- a-Al2O3 (7.2 OH/nm²), Mo(C6H6)2 adsorbed on a full inhibitor layer of aniline (bound by aniline + OH* → C6H6N* + H2O; 4.5 per nm²), less one molecule per cell,, slab cell with a surface area of 1.11 nm²: transition-state theory on r2SCAN+rVV10 (remark: not checked against measurements; a structure isn't fully relaxed; one patch of a glass that a learned potential made; the slab has a lower form; with estimated vibrations) Arrhenius activation energy of molecular desorption (250 °C) 0.56 eV, log10 of the prefactor of molecular desorption in s⁻¹ (250 °C) 16.4, log10 of the rate constant of molecular desorption in s⁻¹ (150 °C) 9.7, log10 of the rate constant of molecular desorption in s⁻¹ (250 °C) 11.0, log10 of the rate constant of molecular desorption in s⁻¹ (350 °C) 11.9
- bare (110) face of tungsten, HfCl4 adsorbed on a full inhibitor layer of iodoethane (bound by EtI → C2H4* + I* + ½ H2; 2.7 per nm²), slab cell with a surface area of 1.48 nm²: transition-state theory on r2SCAN+rVV10 (remark: not checked against measurements; with estimated vibrations) Arrhenius activation energy of molecular desorption (250 °C) 0.45 eV, log10 of the prefactor of molecular desorption in s⁻¹ (250 °C) 16.5, log10 of the rate constant of molecular desorption in s⁻¹ (150 °C) 11.1, log10 of the rate constant of molecular desorption in s⁻¹ (250 °C) 12.1, log10 of the rate constant of molecular desorption in s⁻¹ (350 °C) 12.8
- bare (111) face of copper, MoCl5 adsorbed on a full inhibitor layer of acetic acid (bound by AcOH → C2H3O2* + ½ H2; 6.7 per nm²), less one molecule per cell,, slab cell with a surface area of 1.48 nm²: transition-state theory on rev-vdW-DF2//r2SCAN+rVV10 (remark: not checked against measurements; it binds more strongly between the inhibitors; the adsorbed precursor is ionized, so this holds only at about one per cell; with estimated vibrations) Arrhenius activation energy of molecular desorption (400 °C) 0.98 eV, log10 of the rate constant of molecular desorption in s⁻¹ (250 °C) 7.3, log10 of the rate constant of molecular desorption in s⁻¹ (400 °C) 9.5, log10 of the rate constant of molecular desorption in s⁻¹ (550 °C) 10.8
- bare (110) face of molybdenum, MoO2Cl2 adsorbed on a full inhibitor layer of (diethylamino)trimethylsilane (bound by SiMe3(NEt2) → C4H10N* + SiC3H9*; 1.3 per nm²), slab cell with a surface area of 1.54 nm²: transition-state theory on r2SCAN+rVV10 (remark: not checked against measurements; with estimated vibrations) Arrhenius activation energy of molecular desorption (400 °C) 1.31 eV, log10 of the prefactor of molecular desorption in s⁻¹ (400 °C) 18.2, log10 of the rate constant of molecular desorption in s⁻¹ (250 °C) 5.5, log10 of the rate constant of molecular desorption in s⁻¹ (400 °C) 8.4, log10 of the rate constant of molecular desorption in s⁻¹ (550 °C) 10.1
- amorphous Si3N4 with surface densities of 4.3 NH2 and 4.3 NH per nm², dimethylbis(methylcyclopentadienyl)hafnium adsorbed on a full inhibitor layer of acetylacetone (enol) (bound by Hacac + NH2* → C5H7O2* + NH3; 3.4 per nm²), slab cell with a surface area of 1.16 nm²: transition-state theory on ωB97M-V//r2SCAN+rVV10 (remark: not checked against measurements; one patch of a glass that a learned potential made; the slab has a lower form; with estimated vibrations) Arrhenius activation energy of molecular desorption (250 °C) 0.77 eV, log10 of the rate constant of molecular desorption in s⁻¹ (150 °C) 9.2, log10 of the rate constant of molecular desorption in s⁻¹ (250 °C) 10.9, log10 of the rate constant of molecular desorption in s⁻¹ (350 °C) 12.1
- OH-terminated monoclinic HfO2(-111) (2.3 terminal and 2.3 bridging OH nm⁻²), (dimethylamino)trimethylsilane adsorbed, slab cell with a surface area of 1.31 nm²: transition-state theory on optB88-vdW//r2SCAN+rVV10 (remark: not checked against measurements) Arrhenius activation energy of molecular desorption (250 °C) 1.07 eV, log10 of the rate constant of molecular desorption in s⁻¹ (150 °C) 7.1, log10 of the rate constant of molecular desorption in s⁻¹ (250 °C) 9.6, log10 of the rate constant of molecular desorption in s⁻¹ (350 °C) 11.2, log10 of the rate constant of molecular desorption in s⁻¹ (450 °C) 12.4
- Cu2O(100) with 5.6 bridging OH per nm² (a model of copper's native oxide), tetrakis(dimethylamido)hafnium adsorbed on a full inhibitor layer of aniline (bound by aniline + OH* → C6H6N* + H2O; 4.2 per nm²), less one molecule per cell,, 1.43 nm² cell: transition-state theory on rev-vdW-DF2//r2SCAN+rVV10 (remark: not checked against measurements; with estimated vibrations) Arrhenius activation energy of molecular desorption (250 °C) 0.66 eV, log10 of the rate constant of molecular desorption in s⁻¹ (150 °C) 11.2, log10 of the rate constant of molecular desorption in s⁻¹ (250 °C) 12.7
- bare (0001) face of ruthenium, Hf(NO3)4 adsorbed on a full inhibitor layer of aniline (bound by aniline → C6H6N* + ½ H2; 1.9 per nm²), slab cell with a surface area of 1.57 nm²: transition-state theory on rev-vdW-DF2//r2SCAN+rVV10 (remark: not checked against measurements; with estimated vibrations) Arrhenius activation energy of molecular desorption (250 °C) 2.97 eV, log10 of the rate constant of molecular desorption in s⁻¹ (150 °C) -16.6, log10 of the rate constant of molecular desorption in s⁻¹ (250 °C) -9.8, log10 of the rate constant of molecular desorption in s⁻¹ (350 °C) -5.2
- dried non-crystalline SiO2 featuring exposed, strained Si sites and free OH groups at an areal density of 1.4 nm⁻², B2H6 adsorbed, slab cell with a surface area of 1.45 nm²: transition-state theory on r2SCAN+rVV10 (remark: not checked against measurements; one patch of a glass that a learned potential made; the slab has a lower form) Arrhenius activation energy of molecular desorption (250 °C) 0.28 eV, log10 of the prefactor of molecular desorption in s⁻¹ (250 °C) 14.3, log10 of the rate constant of molecular desorption in s⁻¹ (150 °C) 11.0, log10 of the rate constant of molecular desorption in s⁻¹ (250 °C) 11.7, log10 of the rate constant of molecular desorption in s⁻¹ (350 °C) 12.1, log10 of the rate constant of molecular desorption in s⁻¹ (450 °C) 12.4
- clean TiN(100), 1-hexyne adsorbed, slab cell with a surface area of 1.16 nm²: transition-state theory on optB88-vdW//r2SCAN+rVV10 (remark: not checked against measurements) Arrhenius activation energy of molecular desorption (250 °C) 0.97 eV, log10 of the rate constant of molecular desorption in s⁻¹ (150 °C) 7.4, log10 of the rate constant of molecular desorption in s⁻¹ (250 °C) 9.6, log10 of the rate constant of molecular desorption in s⁻¹ (350 °C) 11.1, log10 of the rate constant of molecular desorption in s⁻¹ (450 °C) 12.2
- pristine Si0.5Ge0.5(100) with tilted dimers in a p(2×2) arrangement, SiH4 adsorbed, slab cell with a surface area of 1.22 nm²: transition-state theory on optB88-vdW//r2SCAN+rVV10 (remark: not checked against measurements; one random arrangement of the alloy) Arrhenius activation energy of molecular desorption (250 °C) 0.29 eV, log10 of the rate constant of molecular desorption in s⁻¹ (150 °C) 11.3, log10 of the rate constant of molecular desorption in s⁻¹ (250 °C) 12.0, log10 of the rate constant of molecular desorption in s⁻¹ (350 °C) 12.4, log10 of the rate constant of molecular desorption in s⁻¹ (450 °C) 12.7
- a-Ta2O5 (4.7 OH/nm²), (2,4-dimethylpentadienyl)(ethylcyclopentadienyl)ruthenium adsorbed, slab cell with a surface area of 1.27 nm²: transition-state theory on r2SCAN+rVV10 (remark: not checked against measurements; one patch of a glass that a learned potential made; the slab has a lower form) Arrhenius activation energy of molecular desorption (250 °C) 1.35 eV, log10 of the prefactor of molecular desorption in s⁻¹ (250 °C) 18.8, log10 of the rate constant of molecular desorption in s⁻¹ (150 °C) 2.7, log10 of the rate constant of molecular desorption in s⁻¹ (250 °C) 5.8, log10 of the rate constant of molecular desorption in s⁻¹ (350 °C) 7.8, log10 of the rate constant of molecular desorption in s⁻¹ (450 °C) 9.3
- a-TiO2 (4.1 OH/nm²), MoO2Cl2 adsorbed on a full inhibitor layer of bis(dimethylamino)dimethylsilane (bound by SiMe2(NMe2)2 + H* → SiC4H12N* + C2H7N; 2.0 per nm²), slab cell with a surface area of 1.46 nm²: transition-state theory on r2SCAN+rVV10 (remark: not checked against measurements; one patch of a glass that a learned potential made; with estimated vibrations) Arrhenius activation energy of molecular desorption (400 °C) 1.19 eV, log10 of the prefactor of molecular desorption in s⁻¹ (400 °C) 17.2, log10 of the rate constant of molecular desorption in s⁻¹ (250 °C) 5.6, log10 of the rate constant of molecular desorption in s⁻¹ (400 °C) 8.2, log10 of the rate constant of molecular desorption in s⁻¹ (550 °C) 9.8
- bare (0001) face of cobalt, tricarbonyl(trimethylenemethane)ruthenium adsorbed on a full inhibitor layer of 3-hexyne (bound by hexyne → C6H9* + ½ H2; 3.4 per nm²), less one molecule per cell,, slab cell with a surface area of 1.47 nm²: transition-state theory on r2SCAN+rVV10 (remark: not checked against measurements; the reference layer relaxed to a lower form; with estimated vibrations) Arrhenius activation energy of molecular desorption (250 °C) 0.97 eV, log10 of the prefactor of molecular desorption in s⁻¹ (250 °C) 18.4, log10 of the rate constant of molecular desorption in s⁻¹ (150 °C) 6.8, log10 of the rate constant of molecular desorption in s⁻¹ (250 °C) 9.0, log10 of the rate constant of molecular desorption in s⁻¹ (350 °C) 10.5
- bare C54-TiSi2(001), butanal adsorbed, 1.57 nm² cell: transition-state theory on rev-vdW-DF2//r2SCAN+rVV10 (remark: not checked against measurements; the adsorbed molecule has a nearly broken bond; the slab has a lower form) Arrhenius activation energy of molecular desorption (250 °C) 2.20 eV, log10 of the rate constant of molecular desorption in s⁻¹ (150 °C) -7.4, log10 of the rate constant of molecular desorption in s⁻¹ (250 °C) -2.3, log10 of the rate constant of molecular desorption in s⁻¹ (350 °C) 1.0, log10 of the rate constant of molecular desorption in s⁻¹ (450 °C) 3.5